Computed values

| formula | system | theory | remark | result |
|---|---|---|---|---|
| amorphous Ga-Zn mixed oxide with a molar Ga-to-Zn ratio of 5:1 | O atom (bonded to 2 Ga and 1 Zn; 2.82 Å from the defect) at an O vacancy holding one H (charge +1; as H on metal; the missing O was bonded to 2 Ga and 1 Zn; nearest metals Ga at 2.0 Å, Ga at 2.0 Å, Zn at 2.6 Å, Ga at 3.1 Å and Ga at 3.3 Å) | r²SCAN | such values missed their lab check; a learned potential made the glass | ¹⁷O C_Q 5.51 MHz; electric-field-gradient (EFG) asymmetry η 0.17 |
| amorphous Ga-Zn oxide (Ga:Zn = 2:1) | O atom (bonded to 3 Ga; 2.77 Å from the defect) at an O vacancy holding one H (charge +1; as H on metal; the missing O was bonded to 2 Ga and 1 Zn; nearest metals Ga at 1.6 Å, Zn at 2.4 Å, Ga at 2.4 Å, Ga at 3.1 Å and Ga at 3.1 Å) | HSE06 on r2SCAN geometries | such values missed their lab check; a learned potential made the glass | ¹⁷O C_Q 6.22 MHz |
| amorphous In-Ga-Zn-O (In:Ga:Zn = 5:1:3) | O atom (of a hydroxyl; neighbours Ga at 1.97 Å (which has 4 O), In at 2.16 Å (5 O), Zn at 2.35 Å (5 O); H at 0.994 Å; 0.99 Å from the defect) at interstitial H (charge +1; as a hydroxyl; nearest metals Ga at 2.3 Å, In at 2.5 Å, Ga at 2.8 Å, In at 2.9 Å and Zn at 3.0 Å) | HSE06 on r2SCAN geometries | such values missed their lab check; a learned potential made the glass; includes a lasting rearrangement of the glass; the sign means little, as η is near 1 | ¹⁷O C_Q 3.98 MHz; electric-field-gradient (EFG) asymmetry η 0.91 |
| amorphous In-Ga-Zn-O (In:Ga:Zn = 2:3:1) | O atom (bonded to 1 In, 1 Ga and 1 Zn; 3.92 Å from the defect) at an O vacancy (charge 0; the missing O was bonded to 2 In and 1 Ga; nearest metals Ga at 1.5 Å, In at 2.4 Å, In at 2.5 Å, Zn at 2.9 Å and Ga at 2.9 Å) | HSE06 on r2SCAN geometries | such values missed their lab check; a learned potential made the glass | ¹⁷O C_Q 5.00 MHz |
| amorphous Ga-Zn mixed oxide with a molar Ga-to-Zn ratio of 1:5 | O atom (bonded to 4 Zn; 2.89 Å from the defect) at an O vacancy (charge +2; the missing O was bonded to 2 Ga and 1 Zn; nearest metals Ga at 2.1 Å, Zn at 2.6 Å, Zn at 3.0 Å, Ga at 3.3 Å and Zn at 3.4 Å) | LAK on r2SCAN geometries | such values missed their lab check; a learned potential made the glass | ¹⁷O C_Q -2.88 MHz |
| amorphous In-Ga-Zn-O (In:Ga:Zn = 3:1:2) | O atom (bonded to 3 In and 1 Zn; 3.45 Å from the defect) at an O vacancy holding one H (charge -1; as H on metal; the missing O was bonded to 1 In and 2 Zn; nearest metals Zn at 1.8 Å, Zn at 2.0 Å, In at 2.1 Å, In at 3.3 Å and Ga at 3.4 Å) | HSE06 on r2SCAN geometries | such values missed their lab check; a learned potential made the glass; it may ionize in a larger cell; metals trap two of the electrons, and in HSE06 such forms are almost never as stable as charge +1 | ¹⁷O C_Q -1.82 MHz |
| amorphous In-Ga-Zn oxide (In:Ga:Zn = 2:1:2) | O atom (bonded to 2 In and 1 Ga at 1.84 to 2.18 Å), defect-free, quenched sample 5 | LAK on r2SCAN geometries | such values missed their lab check; a learned potential made the glass | ¹⁷O C_Q 4.50 MHz |
| amorphous In-Ga-Zn-O (In:Ga:Zn = 2:1:3) | O atom (bonded to 2 In and 2 Zn; 3.07 Å from the defect) at an O vacancy holding two H (charge +2; as one H on metal and a hydroxyl; the missing O was bonded to 1 Ga and 3 Zn; nearest metals Zn at 1.9 Å, Zn at 2.0 Å, Zn at 2.3 Å, Ga at 3.1 Å and Zn at 3.4 Å) | HSE06 on r2SCAN geometries | such values missed their lab check; a learned potential made the glass | ¹⁷O C_Q 3.02 MHz |
| amorphous In-Ga mixed oxide with a molar In-to-Ga ratio of 1:2 | O atom (bonded to 2 In and 1 Ga; 2.43 Å from the defect) at an O vacancy holding one H (charge -1; as H on metal; the missing O was bonded to 2 In and 1 Ga; nearest metals In at 1.9 Å, In at 1.9 Å, Ga at 1.9 Å, In at 3.3 Å and Ga at 3.5 Å) | LAK on r2SCAN geometries | such values missed their lab check; a learned potential made the glass; metals trap two of the electrons, and in HSE06 such forms are almost never as stable as charge +1 | ¹⁷O C_Q 4.01 MHz |
| amorphous In-Ga mixed oxide with a molar In-to-Ga ratio of 3:1 | O atom (bonded to 3 In and 1 Ga at 2.03 to 2.21 Å), pristine, quenched model 8 | r2SCAN with semicore states | such values missed their lab check; a learned potential made the glass | ¹⁷O C_Q 2.29 MHz |
| amorphous In-Ga-Zn-O (In:Ga:Zn = 4:1:1) | O atom (bonded to 3 In; 2.76 Å from the defect) at an O vacancy (charge +2; the missing O was bonded to 4 In; nearest metals In at 2.2 Å, In at 2.4 Å, In at 2.5 Å, In at 2.7 Å and In at 3.6 Å) | HSE06 on r2SCAN geometries | such values missed their lab check; a learned potential made the glass | ¹⁷O C_Q 4.23 MHz |
| amorphous In-Zn mixed oxide with a molar In-to-Zn ratio of 1:2 | O atom (bonded to 2 In and 2 Zn; to 2 In and 1 Zn without the defect; 3.38 Å from the defect) at an O vacancy (charge +2; the missing O was bonded to 2 In and 2 Zn; nearest metals In at 2.4 Å, In at 2.4 Å, Zn at 2.5 Å, Zn at 2.5 Å and Zn at 2.8 Å) | r²SCAN | such values missed their lab check; a learned potential made the glass; includes a lasting rearrangement of the glass | ¹⁷O C_Q 2.04 MHz; electric-field-gradient (EFG) asymmetry η 0.33 |
| amorphous InGaZnO4 (cooled at 3 K/ps) | O atom (bonded to 2 Ga and 1 Zn at 1.80 to 2.00 Å), defect-free, quenched sample 6 | r2SCAN with semicore states | such values missed their lab check; a learned potential made the glass | ¹⁷O C_Q 5.40 MHz |
| amorphous In-Ga-Zn-O (In:Ga:Zn = 3:2:1) | O atom (bonded to 3 In; 2.77 Å from the defect) at an O vacancy (charge +2; the missing O was bonded to 2 In, 1 Ga and 1 Zn; nearest metals In at 2.5 Å, Zn at 2.5 Å, In at 2.6 Å, Ga at 3.1 Å and Ga at 3.1 Å) | LAK on r2SCAN geometries | such values missed their lab check; a learned potential made the glass | ¹⁷O C_Q 4.97 MHz |
| amorphous In-Zn mixed oxide with a molar In-to-Zn ratio of 1:5 | O atom (bonded to 1 In and 3 Zn; 3.51 Å from the defect) at interstitial H (charge -1; as a hydroxyl; nearest metals Zn at 2.5 Å, Zn at 2.6 Å, Zn at 2.6 Å, Zn at 2.7 Å and In at 2.7 Å) | LAK on r2SCAN geometries | such values missed their lab check; a learned potential made the glass; it may ionize in a larger cell; metals trap two of the electrons, and in HSE06 such forms are almost never as stable as charge +1; includes a lasting rearrangement of the glass | ¹⁷O C_Q 1.73 MHz |
| amorphous In-Zn mixed oxide with a molar In-to-Zn ratio of 2:1 | O atom (bonded to 3 In and 1 Zn at 2.04 to 2.35 Å), pristine, quenched model 6 | LAK on r2SCAN geometries | such values missed their lab check; a learned potential made the glass | ¹⁷O C_Q 1.91 MHz |
| am-In2O3 | O atom (bonded to 4 In; 3.42 Å from the defect) at interstitial H (charge -1; as a hydroxyl; nearest metals In at 2.3 Å, In at 2.6 Å, In at 2.7 Å, In at 2.9 Å and In at 3.0 Å) | HSE06 on r2SCAN geometries | such values missed their lab check; a learned potential made the glass; metals trap two of the electrons, and in HSE06 such forms are almost never as stable as charge +1; includes a lasting rearrangement of the glass | ¹⁷O C_Q -2.39 MHz |
| amorphous In-Ga mixed oxide with a molar In-to-Ga ratio of 1:1 | O atom (bonded to 2 In and 1 Ga; 2.78 Å from the defect) at an O vacancy (charge 0; the missing O was bonded to 3 In and 1 Ga; nearest metals Ga at 1.5 Å, In at 2.0 Å, In at 2.4 Å, In at 2.5 Å and Ga at 3.5 Å) | r²SCAN | such values missed their lab check; a learned potential made the glass | ¹⁷O C_Q 6.34 MHz; electric-field-gradient (EFG) asymmetry η 0.24 |
| am-Ga2O3 | O atom (bonded to 3 Ga; 2.66 Å from the defect) at an O vacancy holding one H (charge -1; as H on metal; the missing O was bonded to 3 Ga; nearest metals Ga at 1.9 Å, Ga at 2.0 Å, Ga at 2.2 Å, Ga at 3.0 Å and Ga at 3.2 Å) | r²SCAN | such values missed their lab check; a learned potential made the glass; metals trap two of the electrons | ¹⁷O C_Q 6.36 MHz; electric-field-gradient (EFG) asymmetry η 0.20 |
| amorphous In-Ga-Zn-O (In:Ga:Zn = 1:3:6) | O atom (of a hydroxyl; neighbours Zn at 1.96 Å (which has 4 O), Zn at 2.00 Å (4 O), Zn at 2.21 Å (4 O); H at 0.979 Å; 0.98 Å from the defect) at interstitial H (charge +1; as a hydroxyl; nearest metals Zn at 2.4 Å, Zn at 2.4 Å, Zn at 2.6 Å, Ga at 2.8 Å and Zn at 2.8 Å) | HSE06 on r2SCAN geometries | such values missed their lab check; a learned potential made the glass; includes a lasting rearrangement of the glass | ¹⁷O C_Q -5.31 MHz; electric-field-gradient (EFG) asymmetry η 0.50 |
| amorphous Ga-Zn oxide (Ga:Zn = 1:1) | O atom (bonded to 2 Ga and 1 Zn; 3.21 Å from the defect) at an O vacancy holding one H (charge -1; as H on metal; the missing O was bonded to 2 Ga and 1 Zn; nearest metals Ga at 1.8 Å, Ga at 1.8 Å, Zn at 2.4 Å, Zn at 3.0 Å and Zn at 3.3 Å) | LAK on r2SCAN geometries | such values missed their lab check; a learned potential made the glass; metals trap two of the electrons | ¹⁷O C_Q -2.95 MHz |
| amorphous In-Ga mixed oxide with a molar In-to-Ga ratio of 2:1 | O atom (bonded to 2 In and 1 Ga at 1.82 to 2.17 Å), pristine, quenched model 8 | r2SCAN with semicore states | such values missed their lab check; a learned potential made the glass | ¹⁷O C_Q 3.39 MHz |
| amorphous In-Ga-Zn-O (In:Ga:Zn = 1:2:1) | O atom (bonded to 1 In, 1 Ga and 1 Zn; 3.55 Å from the defect) at an O vacancy holding two H (charge +2; as one H on metal and a hydroxyl; the missing O was bonded to 2 Ga and 1 Zn; nearest metals Ga at 1.6 Å, Zn at 2.7 Å, Ga at 2.8 Å, Ga at 2.8 Å and Ga at 3.1 Å) | HSE06 on r2SCAN geometries | such values missed their lab check; a learned potential made the glass | ¹⁷O C_Q -3.69 MHz |
| amorphous In-Ga-Zn-O (In:Ga:Zn = 2:1:1) | O atom (bonded to 2 In, 1 Ga and 1 Zn at 1.93 to 2.44 Å), pristine, quenched model 8 | LAK on r2SCAN geometries | such values missed their lab check; a learned potential made the glass | ¹⁷O C_Q -3.40 MHz |
| amorphous In-Ga-Zn-O (In:Ga:Zn = 5:1:6) | O atom (bonded to 3 In and 1 Ga; 3.88 Å from the defect) at interstitial H (charge -1; as H on metal; nearest metals Zn at 1.6 Å, In at 2.0 Å, Zn at 2.4 Å, Zn at 2.6 Å and Zn at 3.2 Å) | LAK on r2SCAN geometries | such values missed their lab check; a learned potential made the glass; usually not the lowest form at this charge; includes a lasting rearrangement of the glass | ¹⁷O C_Q 1.87 MHz |
| amorphous In-Zn mixed oxide with a molar In-to-Zn ratio of 1:3 | O atom (bonded to 2 In and 2 Zn; 3.42 Å from the defect) at an O vacancy (charge +2; the missing O was bonded to 1 In and 3 Zn; nearest metals Zn at 2.1 Å, Zn at 2.1 Å, In at 2.5 Å, Zn at 2.8 Å and In at 3.3 Å) | LAK on r2SCAN geometries | such values missed their lab check; a learned potential made the glass | ¹⁷O C_Q 2.55 MHz |
| amorphous In-Ga-Zn-O (In:Ga:Zn = 3:1:1) | O atom (neighbours Ga at 1.97 Å (which has 5 O), In at 2.13 Å (6 O), In at 2.13 Å (6 O), In at 2.60 Å (5 O); 2.71 Å from the defect) at an O vacancy holding two H (charge 0; as two H on metals; the missing O was bonded to 4 In; nearest metals In at 2.1 Å, In at 2.2 Å, In at 2.4 Å, In at 2.6 Å and In at 3.8 Å) | LAK on r2SCAN geometries | such values missed their lab check; a learned potential made the glass; the structure isn't a minimum in HSE06 | ¹⁷O C_Q 2.74 MHz; electric-field-gradient (EFG) asymmetry η 0.49 |
| amorphous Ga-Zn oxide (Ga:Zn = 1:2) | O atom (bonded to 1 Ga and 3 Zn; 3.72 Å from the defect) at interstitial H (charge +1; as a hydroxyl; nearest metals Zn at 2.3 Å, Zn at 2.5 Å, Ga at 2.6 Å, Zn at 2.8 Å and Ga at 2.9 Å) | r²SCAN | such values missed their lab check; a learned potential made the glass; includes a lasting rearrangement of the glass; the sign means little, as η is near 1 | ¹⁷O C_Q 2.41 MHz; electric-field-gradient (EFG) asymmetry η 1 |
| amorphous In-Ga-Zn-O (In:Ga:Zn = 10:1:1) | O atom (bonded to 4 In; 3.67 Å from the defect) at interstitial H (charge +1; as a hydroxyl; nearest metals In at 2.6 Å, In at 2.6 Å, Zn at 2.7 Å, In at 2.8 Å and In at 3.3 Å) | r²SCAN | such values missed their lab check; a learned potential made the glass | ¹⁷O C_Q 1.84 MHz; electric-field-gradient (EFG) asymmetry η 0.51 |
| amorphous In-Zn oxide (In:Zn = 5:1) | O atom (bonded to 3 In and 1 Zn; to 3 In without the defect; 2.89 Å from the defect) at interstitial H (charge -1; as a hydroxyl; nearest metals In at 2.7 Å, In at 2.7 Å, In at 2.9 Å, In at 3.3 Å and In at 3.3 Å) | r²SCAN | such values missed their lab check; a learned potential made the glass; metals trap two of the electrons, and in HSE06 such forms are almost never as stable as charge +1; includes a lasting rearrangement of the glass | ¹⁷O C_Q -3.45 MHz; electric-field-gradient (EFG) asymmetry η 0.08 |